DFT results

1. rhombohedral Zn2KBO3Br2 in R32, #155, antimony on the zinc site, sublattice concentration 1/14: r2SCAN+D3(BJ)-ATM total magnetization of the cell 1 μ_B, largest on-site spin moment 0.202 μ_B
2. tetragonal Cu2YCa2 in P4/mbm, #127, cobalt on the copper site, sublattice concentration 1/12: r2SCAN+rVV10 (remark: doubtful) ΔE_sub 1.05 eV
3. orthorhombic Cd3Hg3Se2Te4 in Pmm2, #25: DFT-r2SCAN lattice parameter a 4.567 Å, unit cell dimension b 4.567 Å, c 19.11 Å, mass per unit volume 6.696 g/cm3, mean nearest-neighbour distance 2.772 Å, average distance from Cd to its 4 nearest neighbors 2.757 Å
4. cubic CoRuTiGe in F-43m, #216: PET-OMat-S (machine-learned potential) bulk modulus B0 197 GPa
5. hexagonal BiSnPt2 in P-6m2, #187: r2SCAN+SOC V/N 21.6 Å^3/atom
6. cubic CoAgRb2Cl6 in Fm-3m, #225, gold on the cobalt site, sublattice concentration 1/4: DFT-r2SCAN (remark: doubtful: the moment doesn't fit the electron count, so bands are partly filled on this k-mesh) total magnetization of the cell 6.75 μ_B, largest on-site spin moment 2.276 μ_B
7. (100)-oriented orthorhombic Co5Ti surface in Cmmm, #65, 3.5 Å thin film: r2SCAN+SOC (remark: doubtful) DOS within ~0.2 eV of EF 0.836 states/eV per atom, largest on-site spin moment 1.849 μ_B, maximum absolute m_orb over all atomic sites 0.078 μ_B
8. tetragonal Al3Ga4Ba in P4/mmm, #123: r2SCAN+SOC DOS within ~0.4 eV of EF 0.269 states/eV per atom